At the PBEsol level, SnSe2 in Pbca shows a density of 5.413 g/cm³, a mean distance to the nearest neighbour of 2.585 Å, a lattice constant a of 6.787 Å, a lattice constant b of 7.009 Å, a lattice constant c of 7.136 Å and a mean distance from the Sn site to its 6 nearest neighbours of 2.965 Å. As measured, SnSe2 (trigonal, P-3m1) has a density of 6.01 g/cm³. According to r2SCAN, orthorhombic GaHg$_3$Sr$_4$ in Pmm2 has a density of 6.483 g/cm³, a mean distance to the nearest neighbour of 3.210 Å, a lattice constant a of 4.343 Å, a lattice constant b of 4.947 Å, a lattice constant c of 12.18 Å and a mean distance from the Hg site to its 2 nearest neighbours of 3.065 Å. According to r2SCAN, monoclinic Co$_8$Ir$_2$Ni in C2/m has a density of 11.93 g/cm³, a mean distance to the nearest neighbour of 2.459 Å, a lattice constant a of 12.77 Å, a lattice constant b of 3.640 Å, a lattice constant c of 5.730 Å and a β of the conventional cell of 107.0 °. At the r2SCAN level, Sr2Pt6Sn in C2/m shows a density of 13.53 g/cm³, a mean distance to the nearest neighbour of 2.751 Å, a lattice constant a of 9.908 Å, a lattice constant b of 5.746 Å, a lattice constant c of 6.496 Å and a β of the conventional cell of 103.6 °. At the r2SCAN level, Ta5V3N6 in C2/m (remark: doubtful: two programs disagree under PBEsol) shows a density of 12.43 g/cm³. According to r2SCAN, rhombohedral AsLi$_2$Ni$_3$ in R-3m has a density of 5.833 g/cm³, a mean distance to the nearest neighbour of 2.461 Å, a lattice constant a of 4.835 Å, a lattice constant c of 11.18 Å and a mean distance from the Li site to its 16 nearest neighbours of 2.813 Å. According to r2SCAN, rhombohedral ordered In$_{0.75}$Ga$_{0.25}$Bi in R-3m has a density of 8.792 g/cm³, a mean distance to the nearest neighbour of 3.061 Å, a lattice constant a of 4.392 Å, a lattice constant c of 42.40 Å and a mean distance from the Bi site to its 6 nearest neighbours of 3.092 Å. At the r2SCAN level, monoclinic Ge$_2$HfN$_8$Si$_3$ in Pm shows a density of 5.154 g/cm³, a mean distance to the nearest neighbour of 1.773 Å, a lattice constant a of 7.872 Å, a lattice constant b of 3.037 Å, a lattice constant c of 7.882 Å and a β of the conventional cell of 117.2 °. According to PBEsol, tetragonal FeNiPd$_2$ in I4/mmm has a density of 10.54 g/cm³, a mean distance to the nearest neighbour of 2.614 Å, a lattice constant a of 3.779 Å, a lattice constant c of 7.225 Å and a mean distance from the Pd site to its 12 nearest neighbours of 2.633 Å. According to r2SCAN, tetragonal Al$_2$OSc$_4$ in I4/mmm has a density of 3.042 g/cm³, a mean distance to the nearest neighbour of 2.458 Å, a lattice constant a of 4.268 Å, a lattice constant c of 14.97 Å and a mean distance from the Al site to its 9 nearest neighbours of 3.005 Å. At the r2SCAN level, trigonal Ag$_2$NiSn in P3m1 shows a density of 9.307 g/cm³, a mean distance to the nearest neighbour of 2.661 Å, a lattice constant a of 3.089 Å, a lattice constant c of 8.487 Å and a mean distance from the Ni site to its 12 nearest neighbours of 2.848 Å. According to r2SCAN, W3Ga in Pm-3n has a density of 16.79 g/cm³, a mean distance to the nearest neighbour of 2.559 Å, a lattice constant a of 4.972 Å and a mean distance from the W site to its 14 nearest neighbours of 2.889 Å.